r²SCAN gives ZnMoN2 (R3m) an enthalpy of formation of -0.43 eV atom⁻¹.